Computed values

Formula & Symmetry & System & Theory & Remark & Result \\
\hline
BH$_3$ on Ni(111) & - & - & optB88-vdW//rev-vdW-DF2 & the same calculation in rev-vdW-DF2 missed its lab check & adsorption energy E$_{ads}$ (negative = bound) -2.11 eV \\
the gas-phase oxidative addition Ru(C2H5)Cp(CO) + CH3OH → RuH(C2H5)(CH3O)Cp(CO) & - & - & ωB97X-D3(BJ) & a species has a lower, rearranged form & change in entropy from reactants to products at 298 K and 1 bar -174.1 J/(mol K); ΔZPE_rxn 3.1 kJ mol⁻¹ \\
a-In-Zn-O (cation ratio In:Zn = 1:2) & - & O atom (neighbours Zn at 1.98 Å (which has 4 O), Zn at 2.02 Å (4 O), Zn at 2.12 Å (4 O), In at 2.15 Å (5 O); 2.67 Å from the defect) at an O vacancy holding two H (charge +1; as two H on metals; the missing O was bonded to 1 In and 3 Zn; nearest metals Zn at 1.7 Å, In at 1.9 Å, Zn at 2.2 Å, Zn at 2.7 Å and In at 3.2 Å) & LAK on r²SCAN geometries & a learned potential made the glass; this form is never the stable one in HSE06 & site-projected s spin magnetisation (PAW sphere) 0.002 electrons; p spin population ρ$_p$ inside the atom's PAW sphere 0.060 electrons \\
HfZrO4 & Pc & Ti on Hf's site, polar orthorhombic phase, Hf and Zr in alternate (001) planes, charge 0, atom: O with 1 Ti at 1.87 Å, 1 Hf at 2.21 Å and 1 Zr at 2.26 Å, 1.9 Å from the defect & HSE06 ΔSCF on r²SCAN geometries & such values missed their lab check & O 1s XPS chemical shift vs. the equivalent site in the defect-free crystal 0.06 eV; ΔE$_B$(O 1s) relative to the perfect-crystal O site average -0.18 eV \\
gas-phase DEA reaction CoF$_4$ + e⁻ → CoF$_3$ + F⁻ & - & - & PBE0-D3(BJ)//ωB97X-D3(BJ) & not checked against measurements & thermochemical threshold at 0 K -1.51 eV \\
MeSO3H adsorbed on hydroxylated α-Al2O3(0001), with 15.3 bridging OH per nm² & - & coverage 0.73 per nm², reacted: split into CH3SO3 (unbound) and H (on O), 1 O-H bond opened & HSE06-D3//r²SCAN+rVV10 & not checked against measurements; other products may be lower & ΔE$_{ads}$, reactive, from the gas phase (exothermic < 0) -1.59 eV \\
the transition state for diffusion of H into the Rh(100) surface & - & 1.7 H atoms/nm², between its most stable site up to 2.15 Å deep and that 2.15 to 4.3 Å deep & rev-vdW-DF2 & - & maximal displacement magnitude among host atoms 0.14 Å; host deformation energy 0.33 eV \\
rhodium aluminide & Pm-3m, #221 & N atoms randomly occupying interstitial sites, 11.8 defects per 100 lattice sites & r²SCAN on PBEsol geometries & a cell changed shape, which a film might not allow; not fully relaxed & density of states at the Fermi level 0.31 states/(eV atom) \\
clean Au(111) & - & ordered monolayer of the alkyne C20H38 (R-C≡CH → RCC* + ½ H2, R = octadecyl), grafting density 3.92 molecules/nm², 2 per simulation cell & rev-vdW-DF2 & this kind of calculation missed its lab check; without the herringbone reconstruction & film thickness from the topmost atom of the uncoated substrate to the topmost atom of the monolayer, ignoring hydrogen 17.4 Å \\
bare Cu(100) & - & ordered monolayer of the phosphonic acid C11H25O3P (R-PO(OH)2 → RPO3H* + ½ H2, R = undecyl), 4.51 molecules per nm², 2 per cell & rev-vdW-DF2 & - & tail gauche bond count 0 per cell; average number of bonds formed with the substrate 2.5 per molecule; mean O_ads–Cu_surf bond length 2.06 Å \\
gas-phase dissociative electron attachment e⁻ + ZrMeCl3 → ZrCl3⁻ + CH3 & - & - & ωB97M-V//ωB97X-D3(BJ) & not checked against measurements; a ground state's spin is unsure & thermochemical threshold at 0 K 1.58 eV \\
clean InN(11-20) & - & reaction Zn (adatom) + In (top layer) → Zn (top layer) + In (adatom) (an adatom's exchange into the top layer), 1.40 nm² cell & HSE06-D3(BJ)//r²SCAN+rVV10 & not checked against measurements & barrier height 1.34 eV; activation energy of the reverse reaction 1.75 eV \\
bare Cu(111) vs. a-SiO$_2$ (4.1 OH/nm²) & - & initial uptake of RuO4 after the inhibitor trimethoxy(phenyl)silane (100 Pa; a layer with a one-molecule gap in each cell wherever it stays), precursor partial pressure 10 Pa & transition-state theory on rev-vdW-DF2//r²SCAN+rVV10 (no better than guessing on published processes) & this method missed its lab check on sticking probabilities; first steps on ideal surfaces, not a film's selectivity; one patch of a glass that a learned potential made; the limits are for a further step that takes 1 s or no time; the slab has a lower form; this approach missed its lab check on selectivity; uptake on Cu(111) may be too high & log10 uptake-rate ratio, Cu(111) over SiO$_2$, at 150 °C (lower bound) 12.2; log10 uptake-rate ratio, Cu(111) over SiO$_2$, at 250 °C (lower bound) 10.7; log10 uptake-rate ratio, Cu(111) over SiO$_2$, at 350 °C (lower bound) 9.6; log10(uptake rate on Cu(111) / uptake rate on SiO$_2$) at 150 °C, upper limit 24.7; log10(uptake rate on Cu(111) / uptake rate on SiO$_2$) at 250 °C, upper limit 23.1; log10(uptake rate on Cu(111) / uptake rate on SiO$_2$) at 350 °C, upper limit 21.9 \\
interstitial molecular H$_2$ in amorphous gallium zinc oxide (Ga:Zn = 1:5) & - & average over sites adjacent to voids & HSE06 + transition-state theory with r²SCAN prefactors & a learned potential made the glass; not checked against measurements & log10 k for the minimum-barrier hop of H$_2$ to a new site (k in s⁻¹), q = 0, at 100 °C 1.1; log10 k for the minimum-barrier hop of H$_2$ to a new site (k in s⁻¹), q = 0, at 250 °C 4.3; log10 k for the minimum-barrier hop of H$_2$ to a new site (k in s⁻¹), q = 0, at 400 °C 6.1 \\
zinc-blende SiGe & F-43m, #216 & N interstitial ($\mathrm{N_{i}}$), chemically ordered alloy, most stable configuration on the diffusion path & HSE & not checked against measurements & lowest principal value of the elastic dipole tensor for q = -1, E$_F$ = E$_{VBM}$ (positive = expansive) -0.4 eV; intermediate principal value of the elastic dipole tensor (positive = expansive) for charge state -1, Fermi level at the VBM 2.1 eV; most positive principal value of the elastic dipole tensor for charge state -1, Fermi level pinned at the VBM (positive for an expansive defect) 9.2 eV \\
CCCCC* dissociation into CCCC* and C* on Ir(211) & - & - & RPBE//rev-vdW-DF2 & - & reaction barrier measured from the adsorbed reactant 1.46 eV \\
amorphous Si3N4 with 4.3 NH2 and 4.3 NH per nm² & - & reaction [CHO2]* + HfCl4 → Cl* + [CHO2]HfCl3 at a full inhibitor layer of HCOOH (bound by HCOOH + NH2* → CHO2* + NH3; 4.3 per nm²), less one molecule per cell,, 1.16 nm² cell, gas at 10 Pa & transition-state theory on HSE06-D3(BJ)//r²SCAN+rVV10 & not checked against measurements; its edge-sharing tetrahedra may be unusually reactive; one patch of a glass that a learned potential made; the slab has a lower form; with estimated vibrations & E$_a$,des of the gaseous product at 250 °C (Arrhenius) 1.31 eV; log10 k$_{des}$ (k$_{des}$ in s⁻¹) for the gaseous product at 250 °C 6.2 \\
gas-phase DEA reaction GaH$_3$(PH$_3$) + e⁻ → GaH$_2$(PH$_3$)⁻ + H & - & - & ωB97M-V//ωB97X-D3(BJ) & not checked against measurements & thermochemical threshold at 0 K 2.44 eV \\
(Ca, F) co-doped rutile TiO$_2$ with 1 Ca replacing Ti and 2 F replacing O in 16 formula units & - & most stable arrangement identified, P1 cell fully relaxed at 0 GPa & r²SCAN+rVV10 & not checked against measurements; the rutile cell can't hold a distortion that may lower it & effective coordination number of Ca 6; largest calcium shift from the ideal position 0.03 Å; largest oxygen shift from the ideal position 0.27 Å; largest fluorine shift from the ideal position 0.24 Å \\
H$_3$PO$_4$-assisted Si-O hydrolysis step in aqueous etching of SiO$_2$ (modeled by the Si(OH)$_3$-OSi(OH)F$_2$ cluster) & - & explicit solvation by 3 further H2O, 1 mol dm⁻³ etchant, by an associative mechanism & r²SCAN-D4/SMD//B3LYP-D4 & this method missed its lab check; in ωB97M-V/SMD it lies below a neighboring minimum, so is no barrier from that side & ΔG of TS1 for Si-O bond formation at 25 °C with respect to the separate reactants 33.1 kJ mol⁻¹; G(TS2) − G(separated reactants) for H transfer at 25 °C 53.8 kJ mol⁻¹; G(TS3, Si-O breaking + H transfer) − G(separated reactants) at 25 °C 50.4 kJ mol⁻¹ \\
interstitial F in amorphous In-Ga-Zn oxide (In:Ga:Zn = 5:1:6) & - & at a site where it rests at charge -1 as a fluoride ion, with F bonded to Zn at 1.98 Å, Zn at 2.02 Å, Fermi level at the conduction band minimum, against ½F2 & DD-PBE0 & a learned potential made the glass; not checked against measurements; one site in one model & charged-state formation energy (q = -1) -3.42 eV \\
one W atom on free-standing intact monolayer h-BN under 6% biaxial tension & - & - & rev-vdW-DF2 on r²SCAN+rVV10 geometries & the same calculation in r2SCAN+rVV10 missed its lab check & E$_b$ at the lowest-energy site, relative to the free atom (positive = bound) 0.50 eV; energy at the top of the pass-through barrier, relative to the atom far from the sheet 0.98 eV \\
gas-phase reaction [GaI3]2 → 2 GaI3 & - & - & a collision-limit estimate on r²SCAN-D4//PBE0-D3(BJ) & not checked against measurements; at the collision or kT/h limit & log₁₀ of the upper-bound high-pressure-limit rate coefficient in s⁻¹ at 400 °C 13.1 \\
a-SiO$_2$ surface, OH coverage 4.1 nm⁻² & - & reaction O-H* + SiMe3Cl → O-SiMe3* + HCl (first ligand exchange), 1.45 nm² surface cell & transition-state theory on ωB97M-V//r²SCAN+rVV10 with a CCSD(T) cluster correction & r2SCAN+rVV10 missed its lab check on barriers; one patch of a glass that a learned potential made; the reference surface relaxed to a lower form & log10 of the reaction rate per free site in s⁻¹ from the gas at 1 Torr and 100 °C -8.4; log10 of the reaction rate per free site in s⁻¹ from the gas at 1 Torr and 200 °C -6.6; log10 of the reaction rate per free site in s⁻¹ from the gas at 1 Torr and 300 °C -5.4; log10 of the reaction rate per free site in s⁻¹ from the gas at 1 Torr and 400 °C -4.6; log₁₀ of the first-order rate constant for reaction from the adsorbed state, in s⁻¹, at 100 °C -7.3; log₁₀ of the first-order rate constant for reaction from the adsorbed state, in s⁻¹, at 200 °C -3.4 \\
beta-Ga$_{2}$O$_{3}$ & C2/m & Tc-for-Ga substitution, Ga site with O coordination number 4 and average bond distance 1.84 Å, supercell moment 1 μB for charge +3, 2 μB for charge +2, metastable atomic arrangement for charge +2 & HISS & the host also self-traps holes; such barriers missed their lab check, and real ones can be far lower & classical hole-capture energy barrier from the crossing of the configuration-coordinate curves, initial charge +2 0.00 eV; ΔE$_b$ for h⁺ capture (Marcus), initial charge state +2 0.00 eV \\
Si2ON2 & Cmc21 & F on O's site & r²SCAN & this charge state isn't settled & Bader charge on F for defect charge state q = -2 -0.89 e \\
O vacancy in the vicinity of the a-InGaZnO$_4$/a-SiO$_2$ interface (model no. 2) & - & 1.8 Å into the amorphous SiO2 from interface 1, total charge 0, reaction: Si-Si + NH3 → Si-NH2 + H-Si & r²SCAN + transition-state theory with a kT/h prefactor & one path at one site in one model; may include a change elsewhere in the stack; more than one step, with one saddle converged; not checked against measurements & log10 of the zero-point-energy-corrected forward reaction frequency in Hz (s⁻¹) at 125 °C 6.9; log10 of the zero-point-energy-corrected forward reaction frequency in Hz (s⁻¹) at 400 °C 9.6; log10(k$_{rev}$/s⁻¹) with zero-point energy correction at 125 °C -21.2; log10(k$_{rev}$/s⁻¹) with zero-point energy correction at 400 °C -7.0 \\
amorphous HfO$_2$ with 6.7×10¹⁴ OH/cm² & - & tricarbonyl(trimethylenemethane)ruthenium adsorbed, 1.19 nm² supercell & r²SCAN+rVV10 & not checked against measurements; one patch of a glass that a learned potential made & molecular ΔE$_{ads}$ (negative for binding) -0.86 eV \\
clean Ru(0001) & - & O atom (in O3Ru; bonded to Ru, and to 2 Ru of the surface) of the adsorbed product of the step RuO4 → RuO3* + O*, surface coverage 0.99 nm⁻² & r²SCAN ΔSCF on r²SCAN+rVV10 geometries & not checked against measurements; the product may have lower forms & O 1s CLS vs. Ru-bonded O in gas-phase RuO$_4$ (WF of the adsorbate-free surface added) -4.42 eV; O 1s BE shift, initial-state part (adsorbate-free surface WF added, reference: O bonded to Ru in gas-phase RuO$_4$) -1.06 eV; core-hole screening part of the O 1s CLS relative to O bonded to Ru in an isolated RuO$_4$ molecule, with the pre-adsorption surface work function added to the binding energy -3.36 eV \\
gaseous Cu(iPrCp) & - & - & PBE0-D3(BJ) & - & shortest Cu–C bond distance between the central atom and a ligand 2.148 Å; longest center-to-ligand Cu-C distance 2.166 Å; intrinsic atomic orbital charge on the central Cu 0.89 e; Q$_{Bader}$ of the central Cu 0.54 e \\
AlHCl adsorbate on the Al/Ir-terminated IrAl(110) facet & - & - & optB88-vdW//rev-vdW-DF2 & the same calculation in rev-vdW-DF2 missed its lab check; a bond is so stretched that an adsorbate may be little more than its pieces & E$_f$ relative to Al(s) and HCl(g) -3.47 eV \\
titanium nitride & Fm-3m, #225 & step running along the [011] direction on the (100) facet, 1 ML step without reconstruction, from vicinal (3 -1 1) (w$_{terrace}$ = 4.5 Å), 2nd most stable step-edge termination at mid-range μ in PBEsol, CN_min = 3 (Ti), ΔN_N = −0.5 per period referenced to bulk and terraces & r²SCAN+rVV10 on rescaled PBEsol geometries & this method missed its lab check; run without spin, though a magnetic state lies lower & E$_{step}$ per period (μ halfway between the pure-element limits) 1568 meV; step energy per unit length at chemical potentials midway between the pure-element limits 523.8 meV/Å; formation energy per step period at the chemical potential of elemental titanium 546 meV; formation energy per step period at the chemical potential of elemental nitrogen 2591 meV \\